{"compound": "tetragonal (P4mm) KNbO3(001) sandwiched between short-circuited V(001) electrodes", "system": "16 cation planes thick, ending in NbO2 below and KO above, bcc V strained to fit the film, abrupt single-domain model, polarized away from the top interface, planes counted from the interface that the polarization points away from", "method": "r2SCAN+rVV10", "remark": "not checked against measurements; the electrode is strained by up to 5.8%", "cation ⟨q_Bader⟩ in cation layer 13 [e]": 0.83, "cation ⟨q_Bader⟩ in cation layer 14 [e]": 2.83, "cation ⟨q_Bader⟩ in cation layer 15 [e]": 0.84, "cation ⟨q_Bader⟩ in cation layer 16 [e]": 1.98}
{"compound": "H-covered AlN(0001)", "system": "reaction H* + H* → H2(g) (recombinative desorption) at two neighbouring top atoms (Al-H and Al-H), H on three top atoms in four, 1.00 nm² cell", "method": "rev-vdW-DF2//r2SCAN+rVV10", "remark": "r2SCAN+rVV10 missed its lab check on barriers; a higher saddle may lie on the way", "barrier height ΔE‡ [eV]": 2.16, "reverse activation barrier from an intermediate [eV]": 0.30, "overall activation energy (maximum energy increase from any state to any later state, including desorption) [eV]": 2.44}
{"compound": "a Si vacancy near the interface of nitrided SiO2 on the polar faces of 4H-SiC", "system": "3.2 Å into the 4H-SiC from interface 1, the Si face, (0001), of 4H-SiC against nitrided SiO2, at a site bonded to 4 C", "method": "HSE06", "remark": "one site in one model; the defect moves or rebonds away from this site; its rebonding leaves an atom further out short of a bond; this method missed its lab check", "position of the +2/+1 charge transition level relative to the valence-band maximum of 4H-SiC [eV]": 1.01, "depth of the +2/+1 charge transition level below the conduction band edge of 4H-SiC [eV]": 2.12, "Fermi level above the amorphous SiO2 VBM at which charge states +2 and +1 have equal formation energy [eV]": 3.53, "energy from the +2/+1 transition level up to the amorphous SiO2 CBM [eV]": 3.94}
{"compound": "bare W(110)", "system": "N atom (bonded to 2 C and Si, and to W of the surface) of intact adsorbed trimethyl(pyrrolidino)silane, coverage 0.88 per nm²", "method": "PBEsol ΔSCF on r2SCAN+rVV10 geometries", "remark": "its lab check passed, but had no case like this", "N 1s core-level binding energy relative to EF (calibrated against one experimental peak) [eV]": 399.45}
{"compound": "amorphous In-Zn oxide (In:Zn = 5:1)", "system": "O atom (bonded to 3 In at 2.03 to 2.21 Å), defect-free, quenched sample 4", "method": "HSE06 on r2SCAN geometries", "remark": "such values missed their lab check; a learned potential made the glass", "¹⁷O quadrupolar coupling constant C_Q [MHz]": 3.57}
{"compound": "gas-phase ion-pair formation e⁻ + CoCp(SMe2) → Co(SMe2)⁺ + Cp⁻ + e⁻", "method": "ωB97M-V//ωB97X-D3(BJ)", "remark": "not checked against measurements", "minimum energy thermochemically required for the reaction at 0 K [eV]": 7.50}
{"compound": "decomposition of NbCl5* to NbCl4* + Cl* over silicon-terminated NbSi2(10-12) with preadsorbed iodine (5.2 atoms/nm²)", "system": "A = 1.53 nm²", "method": "harmonic transition-state theory on r2SCAN+rVV10//rev-vdW-DF2", "remark": "the same calculation in rev-vdW-DF2 missed its lab check on clean surfaces' barriers; only an estimate, as no saddle converged; may be too fast, as any rise to the separated fragments isn't counted", "log10(kf/s⁻¹) at 200 °C": 8.9, "log10(kf/s⁻¹) at 300 °C": 9.4, "log10(kf/s⁻¹) at 400 °C": 9.7}
{"compound": "cubic OsAl", "space_group": "Pm-3m, No. 221", "system": "silver diffusion by exchange with a vacancy, on the Os sublattice, in a pair with one Os vacancy", "method": "optB86b-vdW on r2SCAN geometries", "remark": "not checked against measurements; an upper bound; activation energies built on it missed their lab check", "3D migration barrier [eV]": 2.97, "highest transition-state energy among the impurity hops, referenced to the ground-state impurity–vacancy complex [eV]": 1.76}
{"compound": "wurtzite AlN with Y on 16.7% of the cation sites, with the dopants confined to every second basal plane", "system": "stress-free, Al40Y8N48 cell, uniform polarization reversal through the layered hexagonal structure", "method": "HSE06 on r2SCAN+rVV10 geometries", "computed energy band gap (at the transition state) [eV]": 3.24}
{"compound": "surface reaction SiBr2_ads → SiBr_ads + Br_ads on tetragonal MoSi2(110) terminated by both Mo and Si atoms", "method": "r2SCAN+rVV10//rev-vdW-DF2", "remark": "not checked against measurements", "reaction energy for separately adsorbed reactants and products [eV]": -0.16}
{"compound": "gallium nitride", "system": "Mn_Ga, charge +1, spin 3/2, about Cs symmetry, nucleus: Mn with 4 N at 1.87 to 1.91 Å, part of the defect and with the most spin", "method": "PBEsol on HSE06 geometries", "atomic spin population (Voronoi partitioning) [electrons]": 2.699}
{"compound": "H/Si(111)", "system": "reaction SnH4(g) + H* → SnH3* + H2(g) (exchange with a surface group; the molecule's Sn atom gives one of its own H atoms to the leaving group, and takes the surface's) at a surface Si atom, simulation cell of area 1.15 nm²", "method": "transition-state theory on r2SCAN+rVV10", "remark": "not checked against measurements", "log10 of the number of barrier crossings per second per free site from the gas at 1 Torr and 400 °C": -9.0, "log10 of the number of barrier crossings per second per free site from the gas at 1 Torr and 600 °C": -5.7, "log10 of the number of barrier crossings per second per free site from the gas at 1 Torr and 800 °C": -3.6, "log10 of the number of barrier crossings per second per free site from the gas at 1 Torr and 1000 °C": -2.1}
{"compound": "a-InGaZnO (In:Ga:Zn = 5:1:3)", "system": "O atom (neighbours Ga at 1.82 Å (which has 4 O), Zn at 1.94 Å (4 O), Zn at 2.10 Å (5 O)), sample 5, generated by quenching, no defect introduced, smeared by 1 eV, energy axis anchored to the peak position measured for ZnO", "method": "r2SCAN with a full core hole", "remark": "not checked against measurements; a learned potential made the glass", "O K-edge absorption cross section at the 1st of 2 peaks [Mb]": 1.03, "σ_abs at O K-edge peak 2 of 2 [Mb]": 0.85}
{"compound": "the gas-phase abstraction CrO2Cl2 + SiH3 → CrO2Cl + SiH3Cl", "method": "r2SCAN-D4//ωB97X-D3(BJ)", "remark": "the same calculation in ωB97M-V missed its lab check on transition metals' reaction enthalpies", "molar reaction enthalpy ΔrH at T = 298 K [kJ/mol]": -115.6}
{"compound": "gas-phase ligand exchange ScCl3 + Si(CH3)3(N(CH3)2) → Sc(N(CH3)2)Cl2 + SiCl(CH3)3", "method": "r2SCAN-D4//ωB97X-D3(BJ)", "remark": "not checked against measurements; the saddle lies below the separated products", "activation enthalpy ΔH‡ at 298 K for the singlet pathway from isolated reactants [kJ/mol]": 4.2}
{"compound": "wurtzite beryllium oxide", "system": "Li_Be, net spin moment: 2 μB for charge +1, 1 μB for charge 0", "method": "r2SCAN", "remark": "one charge would lose its carrier to a band; depends on the cell's size; this method missed its lab check", "ε(+/0) − Ev [eV]": -0.17, "Ec − ε(+/0) [eV]": 8.73}